When random substitution of ruthenium by copper in ruthenium (space group P6$_3$/mmc, No. 194) (6.2 per 100 lattice sites) is calculated with GGA-PBEsol, the mass density is 12.5 g/cm³ and the ΔV/V$_0$ vs. the defect-free crystal with equal site count (uncertainty ≥ 0.5 percentage points) is -0.6 %.

We ran r²SCAN on HSE06 geometries on a complex of substitutional F on the O site and substitutional F on the O site in C-type yttrium oxide (charge +1, spin 1/2, about C1 symmetry, nucleus: F with 4 Y at 2.29 to 2.42 Å, part of the defect, 2.42 Å from the atom with the most spin) (remark: this charge is never the stable one; in a test radical the isotropic part was over 25% off the all-electron value) and found that its isotropic part of the fluorine-19 hyperfine coupling is 202 MHz and its ¹⁹F axial hyperfine parameter (A∥ − a$_{iso}$)/2 is 29.6 MHz.